{"formula": "NH2- and H-passivated Si(100)-2×1 (one of each per dimer, NH2 lining one side of the row and H the other)", "case": "O atom (in ClMoO2; bonded to Mo; one of 2 alike) of the adsorbed product of the step N-H* + MoO2Cl2 → N-MoO2Cl* + HCl, coverage 0.85 × 10¹⁴ cm⁻²", "xc": "r²SCAN ΔSCF on r²SCAN+rVV10 geometries", "remark": "not checked against measurements; the product may have lower forms", "initial-state contribution to the O 1s core-level shift relative to O bonded to Mo in gas-phase MoO2Cl2 [eV]": -1.42}
{"formula": "(101) face of alpha-cristobalite SiO2 carrying 4.9 hydroxyls per square nanometre as single silanols", "case": "O atom (in C4H10AlO4; bonded to H and O) of the adsorbed product of the step O-AlMe(OiPr)* + O3 → O-AlMe(OCMe2-OOOH)* (earlier: AlMe2(OiPr) monomer binds at O-H and loses Me as CH4), coverage 0.61 × 10¹⁴ cm⁻²", "xc": "r²SCAN ΔSCF on r²SCAN+rVV10 geometries", "remark": "its lab check passed, but had no case like this; the product may have lower forms", "ΔBE_initial(O 1s) vs. substrate peak [eV]": 1.28}